First-principles data

With DFT-r2SCAN, we obtain for Ga₃ThZn₄ (P4/mmm) a reflectance (450 nm) of 63 %, a reflectance (550 nm) of 57 %, a reflectance (633 nm) of 54 % and a reflectance (650 nm) of 53 %.
Calculations on NbIrZn (Cmcm) with DFT-r2SCAN yield a reflectance (450 nm) of 50 %, a reflectance (550 nm) of 49 %, a reflectance (633 nm) of 52 % and a reflectance (650 nm) of 52 %.
With DFT-r2SCAN, we obtain for AgGe₃Y₂ (Fmmm) a reflectance (450 nm) of 51 %, a reflectance (550 nm) of 54 %, a reflectance (633 nm) of 53 % and a reflectance (650 nm) of 52 %.
Calculations on cubic Laves phase cerium dialuminide with DFT-r2SCAN yield a reflectance (450 nm) of 56 %, a reflectance (550 nm) of 58 %, a reflectance (633 nm) of 53 % and a reflectance (650 nm) of 54 %.
Calculations on Y3Pd12Sn (P4/mmm) with DFT-r2SCAN yield a reflectance (450 nm) of 57 %, a reflectance (550 nm) of 51 %, a reflectance (633 nm) of 50 % and a reflectance (650 nm) of 51 %.
Calculations on AsBi₂PY₄ (P2/m) with r2SCAN+rVV10 yield a reflectance (450 nm) of 38 %, a reflectance (550 nm) of 33 %, a reflectance (633 nm) of 34 % and a reflectance (650 nm) of 35 %.
Calculations on InTe₂Y₄ (Cmcm) with r2SCAN+rVV10 yield a reflectance (450 nm) of 33 %, a reflectance (550 nm) of 41 %, a reflectance (633 nm) of 42 % and a reflectance (650 nm) of 44 %.
With DFT-r2SCAN, we obtain for IrRhTi₂ (Cmcm) a reflectance (450 nm) of 54 %, a reflectance (550 nm) of 52 %, a reflectance (633 nm) of 53 % and a reflectance (650 nm) of 54 %.
Calculations on AlCa₂OSr (P4/mmm) with DFT-r2SCAN yield a reflectance (450 nm) of 38 %, a reflectance (550 nm) of 37 %, a reflectance (633 nm) of 33 % and a reflectance (650 nm) of 32 %.
With DFT-r2SCAN, we obtain for La3Ag2Sn4 (C2/m) a reflectance (450 nm) of 44 %, a reflectance (550 nm) of 48 %, a reflectance (633 nm) of 52 % and a reflectance (650 nm) of 52 %.
Calculations on Ag₃GaSn₄Sr₂ (P4̄m2) with DFT-r2SCAN yield a reflectance (450 nm) of 51 %, a reflectance (550 nm) of 56 %, a reflectance (633 nm) of 54 % and a reflectance (650 nm) of 54 %.
Calculations on IrLaPdY (F4̄3m) with DFT-r2SCAN yield a reflectance (450 nm) of 47 %, a reflectance (550 nm) of 47 %, a reflectance (633 nm) of 50 % and a reflectance (650 nm) of 51 %.
With DFT-r2SCAN, we obtain for CaPt2In3 (Pn-3m) a reflectance (450 nm) of 49 %, a reflectance (550 nm) of 68 %, a reflectance (633 nm) of 72 % and a reflectance (650 nm) of 73 %.
Calculations on AuMnPdZn (I4̄m2) with DFT-r2SCAN yield a reflectance (450 nm) of 46 %, a reflectance (550 nm) of 51 %, a reflectance (633 nm) of 60 % and a reflectance (650 nm) of 61 %.
Calculations on LaIr4Si2 (P42/mnm) with DFT-r2SCAN yield a reflectance (450 nm) of 57 %, a reflectance (550 nm) of 53 %, a reflectance (633 nm) of 52 % and a reflectance (650 nm) of 53 %.
With DFT-r2SCAN, we obtain for EuP₂Pd₂ (I4/mmm) a reflectance (450 nm) of 38 %, a reflectance (550 nm) of 45 %, a reflectance (633 nm) of 44 % and a reflectance (650 nm) of 43 %.
With DFT-r2SCAN, we obtain for CaMg₄Pd₅ (P4/mmm) a reflectance (450 nm) of 55 %, a reflectance (550 nm) of 65 %, a reflectance (633 nm) of 70 % and a reflectance (650 nm) of 70 %.
With DFT-r2SCAN, we obtain for In₆Mg₂Sn (C2/m) a reflectance (450 nm) of 86 %, a reflectance (550 nm) of 86 %, a reflectance (633 nm) of 86 % and a reflectance (650 nm) of 85 %.
Calculations on Pd₃S₂Sn₂ (I2₁3) with DFT-r2SCAN yield a reflectance (450 nm) of 43 %, a reflectance (550 nm) of 41 %, a reflectance (633 nm) of 48 % and a reflectance (650 nm) of 49 %.
Calculations on SrZnGa3 (I4mm) with DFT-r2SCAN yield a reflectance (450 nm) of 54 %, a reflectance (550 nm) of 58 %, a reflectance (633 nm) of 62 % and a reflectance (650 nm) of 62 %.
With r2SCAN+rVV10, we obtain for La2AuSe (Cmcm) a reflectance (450 nm) of 26 %, a reflectance (550 nm) of 39 %, a reflectance (633 nm) of 51 % and a reflectance (650 nm) of 55 %.
Calculations on Sr2Ga3Al4Sn (P-4m2) with DFT-r2SCAN yield a reflectance (450 nm) of 63 %, a reflectance (550 nm) of 59 %, a reflectance (633 nm) of 58 % and a reflectance (650 nm) of 58 %.
Calculations on Ca₂Ga₄MgPt₃ (P4̄m2) with DFT-r2SCAN yield a reflectance (450 nm) of 55 %, a reflectance (550 nm) of 68 %, a reflectance (633 nm) of 71 % and a reflectance (650 nm) of 71 %.
With DFT-r2SCAN, we obtain for Zr6CN3 (R3) a reflectance (450 nm) of 40 %, a reflectance (550 nm) of 39 %, a reflectance (633 nm) of 43 % and a reflectance (650 nm) of 43 %.
Calculations on Sn₄Zn (I4/mmm) with DFT-r2SCAN yield a reflectance (450 nm) of 82 %, a reflectance (550 nm) of 88 %, a reflectance (633 nm) of 90 % and a reflectance (650 nm) of 90 %.
With DFT-r2SCAN, we obtain for CaGa₅Ni₂ (Immm) a reflectance (450 nm) of 50 %, a reflectance (550 nm) of 57 %, a reflectance (633 nm) of 61 % and a reflectance (650 nm) of 62 %.
With DFT-r2SCAN, we obtain for Ca2MgPd4Ga3 (P-4m2) a reflectance (450 nm) of 58 %, a reflectance (550 nm) of 69 %, a reflectance (633 nm) of 72 % and a reflectance (650 nm) of 72 %.
Calculations on Pd4Te (Fdd2) with DFT-r2SCAN yield a reflectance (450 nm) of 51 %, a reflectance (550 nm) of 58 %, a reflectance (633 nm) of 58 % and a reflectance (650 nm) of 58 %.
Calculations on RuSbSc (Pnma) with DFT-r2SCAN yield a reflectance (450 nm) of 46 %, a reflectance (550 nm) of 48 %, a reflectance (633 nm) of 49 % and a reflectance (650 nm) of 48 %.
Calculations on Ga₉Ir₂ (Pc) with DFT-r2SCAN yield a reflectance (450 nm) of 58 %, a reflectance (550 nm) of 56 %, a reflectance (633 nm) of 56 % and a reflectance (650 nm) of 56 %.
Calculations on Ba3Pt2Au (Cmmm) with DFT-r2SCAN yield a reflectance (450 nm) of 45 %, a reflectance (550 nm) of 45 %, a reflectance (633 nm) of 44 % and a reflectance (650 nm) of 43 %.
With DFT-r2SCAN, we obtain for GaNiRh₂ (Fm3̄m) a reflectance (450 nm) of 61 %, a reflectance (550 nm) of 63 %, a reflectance (633 nm) of 65 % and a reflectance (650 nm) of 64 %.